Computed values

Al3Ga2Sc2 (space group C2/m, No. 12); r2SCAN; imaginary part of the interband dielectric function at 3 eV 17; imaginary part of the interband dielectric function at 5 eV 10
AgMg5La6 (space group Cmmm, No. 65); r2SCAN; imaginary part of the interband dielectric function at 3 eV 9.0; imaginary part of the interband dielectric function at 5 eV 4.3
RuMgSr2O6 (space group R-3, No. 148); r2SCAN; enthalpy of formation -2.38 eV atom⁻¹
MnBi4S7 (space group C2/m, No. 12); r2SCAN; second-order elastic constant C11 68.5 GPa; second-order elastic constant C12 27.0 GPa; second-order elastic constant C13 20.1 GPa; second-order elastic constant C22 97.6 GPa; second-order elastic constant C23 15.9 GPa; second-order elastic constant C33 56.1 GPa
Na2Ca2OsO6 (space group C2/m); r²SCAN shifted to the HSE06 gap; computed energy difference ΔE (absorption onset minus band gap) 0.04 eV; direct optical absorption onset E_onset at 10 μm⁻¹ 1.69 eV; α_dir(589 nm) 0.00 per μm; ideal solar cell efficiency η (thickness L = 0.5 μm, direct absorption) 15.0 %
CaCu3O13P3 (space group P21/m, No. 11); r2SCAN; hull distance 91 meV per atom; atomization energy per atom 4.87 eV atom⁻¹; D_calc 3.87 g/cc
Na2LiMnAs2 (space group Ibam); r2SCAN; plasma frequency 1.85 eV; root-mean-square Fermi velocity 3.48 ×10⁵ m/s; ρλ 54.6 ×10⁻¹⁶ Ω m²; minimum plasma energy ħω_p 1.47 eV; largest intraband plasma frequency 2.13 eV; product of resistivity and electron mean free path along the most favourable axis 42.2 ×10⁻¹⁶ Ω m²
ULi2Cs2Se4 (space group C2/m, No. 12); r²SCAN+rVV10; mean Bader charge on cesium atoms 0.78 e; mean Bader charge on lithium atoms 0.87 e; mean Bader charge on uranium atoms 1.99 e; mean Bader charge on selenium atoms -1.32 e
GaIr4La2Ge3 (space group P-4m2, No. 115); r2SCAN; unscreened intraband plasma energy 3.73 eV; minimum unscreened ħω_p over polarizations 2.51 eV; position of the lowest plasmon resonance 15.91 eV; solar-weighted absorptance of an optically thick sample 45 %; T_lum (film thickness 10 nm) 27 %; bandwidth of hyperbolic dispersion 0.00 eV
Zn3Pd2 (space group R-3m, No. 166); r2SCAN; bandwidth of hyperbolic dispersion 0.00 eV; mean ε2 over 800–2500 nm (interband only, no Drude term) 31
PaGaInCl6 (space group P-31c, No. 163); r²SCAN+rVV10; hull distance 77 meV per atom; atomization energy per atom 3.91 eV atom⁻¹; D_calc 3.56 g/cc; formation energy with SOC -1.636 eV atom⁻¹
Co4Mn (space group I4/m, No. 87); r2SCAN; nearest-neighbour spacing d(Co–Co) 2.41 Å; nearest-neighbour Mn–Co distance 2.51 Å
InMg3Te4 (space group I-42m, No. 121); r²SCAN+rVV10; In-site Vzz -0.13 ×10²¹ V/m²; η of the EFG at In 0.00; magnitude of CQ(In) 2.47 MHz; highest In NQR frequency 0.412 MHz; Te-site Vzz 12.5 ×10²¹ V/m²; η of the EFG at Te 0.20
BiTeAt (space group P3m1, No. 156); r²SCAN+rVV10; At-site Vzz 33.6 ×10²¹ V/m²; η of the EFG at At 0.00
Mn2Cu2O7 (space group C2/c, No. 15); r²SCAN+U; nearest-neighbour Mn–O distance 1.64 Å; nearest-neighbour Cu–O distance 1.89 Å
Rh5Mg2GeB2 (space group P4/mbm, No. 127); r2SCAN; mean Bader charge on magnesium atoms 1.64 e; mean Bader charge on rhodium atoms -0.69 e; mean Bader charge on germanium atoms 0.30 e; mean Bader charge on boron atoms -0.05 e
Ni3La3Si7 (space group Amm2, No. 38); r2SCAN; second-order elastic constant C11 189 GPa; second-order elastic constant C12 63.4 GPa; second-order elastic constant C13 75.6 GPa; second-order elastic constant C22 213 GPa; second-order elastic constant C23 74.9 GPa; second-order elastic constant C33 207 GPa
Cr4WTa (space group F-43m, No. 216); r2SCAN; volume per atom 13.3 Å^3/atom
Al4Ir5Hf (space group P4/mmm, No. 123); r2SCAN; volume per atom 14.2 Å^3/atom
SnTi4SbN2 (space group P-6m2, No. 187); r2SCAN; enthalpy of formation -1.15 eV atom⁻¹
Fe5B3 (space group I4/mcm); r2SCAN; DOS at the Fermi level 0.46 per eV per atom
Tl2PbTe2 (space group R-3m); r²SCAN+rVV10; in-plane electron effective mass m*ab 0.25 mₑ; effective electron mass in the c direction 0.098 mₑ
RhNi2Sr (space group R3m, No. 160); r2SCAN; 450 nm reflectance 52 %; 550 nm reflectance 55 %; 633 nm reflectance 57 %; 650 nm reflectance 58 %
C2H2N6 (space group P21/c); r²SCAN+rVV10; modulus of rigidity 13.3 GPa; elastic modulus 34.2 GPa; Poisson's ratio 0.29; D_calc 1.95 g/cc; bulk modulus 20.3 GPa; universal anisotropic index 42
HfHo2Cs2Te6 (space group C2/m, No. 12); HSE06 (remark: 4f levels left out); computed band gap 1.44 eV
RhInBa2O6 (space group Fm-3m, No. 225); r2SCAN; nearest-neighbour Rh–O distance 1.97 Å; nearest-neighbour In–O distance 2.14 Å; nearest-neighbour Ba–O distance 2.90 Å
ScLaSi3 (space group Cmcm, No. 63); r2SCAN; modulus of rigidity 55.0 GPa; elastic modulus 138 GPa; Poisson's ratio 0.26; D_calc 4.40 g/cc; bulk modulus 93.6 GPa; universal anisotropic index 0.44
Zn2Pt3Mo (space group P4/mmm, No. 123); r2SCAN; imaginary part of the interband dielectric function at 3 eV 14; imaginary part of the interband dielectric function at 5 eV 10
AlPd5Nb (space group P4/mmm, No. 123); r2SCAN; Nb-site Vzz 2.73 ×10²¹ V/m²; η of the EFG at Nb 0.00; magnitude of CQ(Nb) 21.1 MHz; highest Nb NQR frequency 3.52 MHz; Al-site Vzz -0.28 ×10²¹ V/m²; η of the EFG at Al 0.00
NiRuSbO6 (space group P-31c); r²SCAN+U; magnetic moment 0.00 Bohr magnetons per atom
C2H6CsF2Ga (space group C2/c, No. 15); r²SCAN+rVV10; second-order elastic constant C46 -0.4 GPa
Co4Hf5 (space group C2/m, No. 12); r2SCAN; 450 nm reflectance 55 %; 550 nm reflectance 59 %; 633 nm reflectance 58 %; 650 nm reflectance 58 %